With DD-PBE0 on HSE06 geometries, we obtain for Mo at an interstitial site in monoclinic HfO2 (P21/c) (defect charge +1, electron spin 1/2, point symmetry ~C1) a net spin on all the Hf atoms of 0.03 electrons, a net spin on all the Mo atoms of 0.78 electrons and a net spin on all the O atoms of 0.19 electrons.